According to HSE06 ΔSCF on r2SCAN geometries, an O atom (neighbours Ga at 1.94 Å (which has 4 O), In at 2.07 Å (5 O), In at 2.24 Å (5 O), In at 2.39 Å (6 O); 2.27 Å from the defect) at an O vacancy holding one H (charge +1; as H on metal; the missing O was bonded to 2 In and 1 Ga; nearest metals Ga at 1.6 Å, In at 2.2 Å, In at 2.6 Å, In at 3.2 Å and In at 3.6 Å) in amorphous InGaZnO_x (In/Ga/Zn molar ratio 3/1/1) (remark: not checked against measurements; a learned potential made the glass; without the cell's charged background, about 0.2 eV higher per unit of positive charge) has an O 1s chemical shift in binding energy, referenced to the average of all O sites in the defect-free film of 0.87 eV.
At the r2SCAN ΔSCF level, P on O's site in InGaZnO4 in P2/m (Ga and Zn ordered in rows, charge +1, on the O site with 2 Ga at 1.90 Å and 2 Zn at 1.99 to 2.34 Å, atom: O with 1 P at 1.71 Å and 1 In at 2.13 Å, 1.7 Å from the defect) (remark: such values missed their lab check) shows an O 1s core-level shift relative to the same site in the perfect crystal of 1.29 eV, an O 1s binding energy minus its site-averaged value in the defect-free lattice of 1.06 eV, an initial-state O 1s binding-energy shift with respect to the corresponding site in the pristine crystal of 1.27 eV and a ΔE_B(O 1s) due to final-state effects (vs. the same site in the pristine host) of 0.02 eV.
At the PBEsol ΔSCF on r2SCAN geometries level, the (S_O–V_Si) defect complex in α-quartz SiO2 (charge 0, atom: O with 2 Si at 1.63 to 1.78 Å, 1.7 Å from the defect) (remark: such values missed their lab check) shows an O 1s core-level shift (CLS) referenced to the ideal bulk crystal of -1.25 eV.
At the r2SCAN ΔSCF level, the Ge_In defect in bixbyite In2O3 in Ia-3, no. 206 (charge +1, on the In site with 6 O at 2.18 Å, atom: O with 1 Ge at 1.95 Å and 3 In at 2.20 to 2.29 Å, 2.0 Å from the defect) (remark: such values missed their lab check) shows an O 1s core-level shift (CLS) referenced to the ideal bulk crystal of 0.58 eV, an O 1s BE shift due to initial-state effects, relative to the perfect lattice of 0.58 eV and a screening contribution to the O 1s binding-energy shift with respect to the pristine crystal of 0.00 eV.
According to r2SCAN ΔSCF, an O atom (of a hydroxyl; neighbours In at 2.29 Å (which has 6 O), In at 2.34 Å (6 O), In at 2.43 Å (6 O); H at 0.974 Å; 0.97 Å from the defect) at interstitial H (charge +1; as a hydroxyl; nearest metals In at 2.6 Å, In at 2.7 Å, In at 2.7 Å, Ga at 2.9 Å and In at 3.0 Å) in amorphous InGaZnO_x (In/Ga/Zn molar ratio 10/1/1) (remark: a learned potential made the glass; without the cell's charged background, about 0.2 eV higher per unit of positive charge) has an O 1s chemical shift in binding energy, referenced to the average of all O sites in the defect-free film of 1.66 eV.
According to HSE06 ΔSCF on r2SCAN geometries, an O atom (of a hydroxyl; neighbours Zn at 2.06 Å (which has 4 O), In at 2.23 Å (5 O), In at 2.42 Å (6 O); H at 0.978 Å; 0.98 Å from the defect) at interstitial H (charge +1; as a hydroxyl; nearest metals Zn at 2.5 Å, In at 2.7 Å, In at 2.8 Å, In at 3.2 Å and In at 3.2 Å) in amorphous InGaZnO_x (In/Ga/Zn molar ratio 2/1/1) (remark: a learned potential made the glass; without the cell's charged background, about 0.2 eV higher per unit of positive charge) has an O 1s chemical shift in binding energy, referenced to the average of all O sites in the defect-free film of 1.59 eV.
At the PBEsol ΔSCF on r2SCAN+rVV10 geometries level, an O atom (bonded to O of the surface; accepting 2 H bonds from O) of adsorbed atomic O on hydroxylated α-Al2O3(0001) surface with 15.3 bridging OH groups per nm² (0.73 nm⁻² coverage) (remark: not checked against measurements; less sure, as electrons probably drifted into a level that the hole pulls down) shows an O 1s core-level shift with respect to O bound to 2 H atoms in gaseous H2O of -4.82 eV.
According to r2SCAN ΔSCF, a random atom in amorphous InGaZnO_x (In/Ga/Zn molar ratio 5/1/3) (defects: none) (remark: not checked against measurements; a learned potential made the glass) has a mean O 1s binding-energy shift of the 3 sites coordinated by 2 In and 1 Ga, referenced to the mean for O in the defect-free film of 0.03 eV, an O 1s BE shift vs. the defect-free film's O mean (average of the 3 sites with 2 In, 1 Ga, and 1 Zn nearest neighbors) of 0.29 eV, a mean O 1s binding-energy shift of the 3 sites coordinated by 2 In and 1 Zn, referenced to the mean for O in the defect-free film of -0.62 eV, a mean O 1s binding-energy shift of the 7 sites coordinated by 2 In and 2 Zn, referenced to the mean for O in the defect-free film of 0.12 eV, an O 1s ⟨ΔE_b⟩ over the 4 sites with bonds to 3 In (zero at the mean O binding energy of the film without defects) of -0.50 eV and a mean O 1s binding-energy shift of the 5 sites coordinated by 3 In and 1 Zn, referenced to the mean for O in the defect-free film of -0.03 eV.